When tantalum trisulfide (TaS3) in C2/m (r2SCAN-relaxed structure, b < c < a) is calculated with GGA-PBEsol (remark: without dispersion, so weakly bound layers or chains may lie too far apart), the mean Fermi velocity is 5.43 ×10⁵ m/s. When Nb7B4C4 in Immm (r2SCAN structure, axes a < b < c) is calculated with GGA-PBEsol, the mean Fermi velocity is 5.62 ×10⁵ m/s.